Formula; Method; Remark; Doping limit in cm⁻³ (log10)
AlAs alloyed with 20% InAs, co-doped with 10^19 cm⁻³ Cd and 10^18.7 cm⁻³ Te and grown at 900 °C with an anion share of 0.73; VASP (PBEsol with hybrid band edges); in holes, at the solubility limit; 17.79
solid solution of 30 mol% MoS₂ in WS₂, Ta-doped at a level of 10^20.7 cm⁻³, grown under hydrogen (10^−2 bar, 1100 °C, anion share 0.75) and thermally annealed at 500 °C; VASP (PBEsol with hybrid band edges); "hydrogen from H2 or its compound with the anion, whichever gives it the lower chemical potential; in holes, at the solubility limit"; 20.58